{"compound": "cubic indium phosphide", "space_group": "No. 216", "system": "Ru atom occupying an In lattice site, charge +1", "method": "PBEsol (partly with r2SCAN force constants) + T-matrix", "remark": "not checked against measurements; the defect's scattering is probably a little low; a weak resonance can come from the cell's size; from a small supercell, whose images affect the defect strongly", "phonon frequency at the scattering resonance [THz]": 2.8}